Calculated properties

1. Ba₃SrAl₈ in No. 25: DFT-r2SCAN V/N 26.8 Å^3/atom
2. CoOs₃Si₄ in No. 146: DFT-r2SCAN V/N 12.8 Å^3/atom